{"compound": "CoTi(SO4)3", "space_group": "Cc", "method": "r²SCAN+U", "formation energy [eV per atom]": -1.8}
{"compound": "V2CuGa", "space_group": "Pmmm", "method": "DFT-r2SCAN", "unscreened plasma energy of free electrons [eV]": 3.76, "least unscreened plasma energy over polarisations [eV]": 3.07, "lowest plasmon [eV]": 16.99, "sunlight absorbed by an opaque piece [%]": 46, "daylight through a 10 nm film [%]": 15, "width of hyperbolic range [eV]": 0.00}
{"compound": "Rb2HgSnSe4", "space_group": "I-42m", "method": "r²SCAN+rVV10", "shear modulus [GPa]": 14.0, "Young's modulus [GPa]": 35.2, "Poisson ratio": 0.26, "density [g/cm³]": 5.58, "hydrostatic bulk modulus [GPa]": 24.0, "universal anisotropy index": 0.53}
{"compound": "KTl2Pb2Br7", "space_group": "Imm2", "method": "r²SCAN+rVV10", "mean Bader charge (K) [e]": 0.87, "mean Bader charge (Tl) [e]": 0.70, "mean Bader charge (Pb) [e]": 1.17, "mean Bader charge (Br) [e]": -0.66}